Calculated properties

interstitial Mo in a-SiOₓ with stoichiometry parameter x = 1.75, charge state q = +1, electron chemical potential at midgap, average over the cells' most stable sites by DD-PBE0 on r2SCAN geometries (remark: not checked against measurements; the glass is a bond-switching model) → solution energy (against a free Mo atom) -0.78 eV
rhodium monosilicide (space group Pnma), antimony-on-silicon substitution (Sb_Si) by r2SCAN (remark: not checked against measurements) → solution energy (against bulk Sb and bulk Si) 1.41 eV
zirconium(IV) carbide (space group Fm-3m), antimony-on-zirconium substitution (Sb_Zr) by RPBE on r2SCAN geometries (remark: not checked against measurements) → solution energy (against bulk Sb and bulk Zr) 6.43 eV
hafnium(III) nitride (space group Fm-3m), iron-on-nitrogen substitution (Fe_N), chemical-potential range limited by precipitation of the pure elements or by vacancies forming spontaneously, without other compounds as competing phases by r2SCAN (remark: not checked against measurements) → solution energy (Hf-rich, Fe from bulk Fe) 3.13 eV, solution energy (N-rich, Fe from bulk Fe) 4.01 eV
molybdenum hemicarbide (space group Pbcn), one B atom captured by the C monovacancy, B coordinated by 6 Mo, vacancy formation energy included, referenced to α-rhombohedral B and elemental C by r2SCAN (remark: not checked against measurements) → solution energy (without zero-point energy) -0.04 eV
interstitial Co in amorphous SnO2, charge state q = +3, electron chemical potential at midgap, average over the cells' most stable sites by HSE06 on r2SCAN geometries (remark: not checked against measurements; a learned potential made the glass) → solution energy (against a free Co atom) -7.45 eV
titanium trialuminide (space group I4/mmm), rhenium-on-aluminum substitution (Re_Al), most stable of the symmetry-inequivalent sites, chemical-potential limits from the pure elements or the onset of spontaneous vacancies, other compounds neglected by RPBE on r2SCAN geometries (remark: not checked against measurements) → solution energy (Ti-rich, Re from bulk Re) 0.38 eV, solution energy (Al-rich, Re from bulk Re) 0.90 eV
NbSi2 (space group P6222), Mg on Si's site, rich limits set by the pure elements or spontaneous vacancies, ignoring other compounds by PBEsol on r2SCAN geometries (remark: not checked against measurements) → solution energy (Nb-rich, Mg from bulk Mg) 0.65 eV, solution energy (Si-rich, Mg from bulk Mg) 1.64 eV
molybdenum monocarbide (space group P-6m2), germanium-on-carbon substitution (Ge_C) by r2SCAN (remark: not checked against measurements) → solution energy (against bulk Ge and diamond) 3.94 eV
Ni2Si (space group Pnma), Na on Ni's site, the lowest of the inequivalent sites by RPBE on r2SCAN geometries (remark: not checked against measurements) → solution energy (against bulk Na and bulk Ni) 2.62 eV
an extra La atom in porous organosilicate glass (SiCOH) with two methyl groups to three Si, charge +1, Fermi level at mid-gap, mean over cells' lowest sites by PBEsol on r2SCAN geometries (remark: not checked against measurements; the glass is a bond-switching model) → solution energy (against bulk La) -0.72 eV, solution energy (against a free La atom) -5.46 eV
AlSc (space group Pm-3m), platinum-on-scandium substitution (Pt_Sc), chemical-potential range limited by precipitation of the pure elements or by vacancies forming spontaneously, without other compounds as competing phases by r2SCAN (remark: not checked against measurements; may not be converged with the cell's size) → solution energy (Sc-rich, Pt from bulk Pt) -0.76 eV, solution energy (Al-rich, Pt from bulk Pt) -1.75 eV
nickel disilicide (space group Fm-3m), one O atom captured by the Si monovacancy, O coordinated by 1 Si and 2 Ni, vacancy formation energy included, O from H2O releasing H2, removed Si referenced to elemental Si by RPBE on rescaled r2SCAN geometries (remark: not checked against measurements) → solution energy (without zero-point energy) 1.95 eV, solution energy (with zero-point energy from r2SCAN) 1.73 eV
interstitial La in amorphous HfSiO4, charge state q = +1, electron chemical potential at midgap, average over the cells' most stable sites by r2SCAN (remark: not checked against measurements; a learned potential made the glass; charge or spin leaves the guest in some cells) → solution energy (against bulk La) -3.21 eV, solution energy (against a free La atom) -7.14 eV
Nb2N (space group P-31m), Bi on N's site, the lowest of the inequivalent sites by RPBE on r2SCAN geometries (remark: not checked against measurements) → solution energy (against bulk Bi and N2) 9.91 eV
niobium trialuminide (space group I4/mmm), hafnium-on-niobium substitution (Hf_Nb) by r2SCAN (remark: not checked against measurements) → solution energy (against bulk Hf and bulk Nb) 0.43 eV